Computed values

Formula, System, Theory, Remark, Result
Pd at the Σ19 (116)[1-10] symmetric tilt grain boundary in bcc Mo, Γ = 1/0.61 atoms/nm², r2SCAN, not checked against measurements, "solute segregation energy at the as-cleaved fracture surface, no redistribution to more stable sites, relative to a substitutional site in bulk Mo (negative means attraction to the surface) -2.03 eV"
Ru-segregated Mo(110)/Ti(0001) coincidence interface, "one impurity atom per 1.05 nm², near-coincidence match of 15:14 surface cells, in-plane rotation 0.4°, misfit accommodated by straining the titanium 1.4% and -0.6%", r2SCAN, "not checked against measurements; an idealized interface, with no sites tried inside the Ti; the partner has distorted; may depend strongly on the coverage; a lower, rearranged form isn't counted; the host has moments that may be an artifact", free-surface segregation energy of a solute from a substitutional site in bulk Mo to the Mo fracture surface (negative if bound) -0.62 eV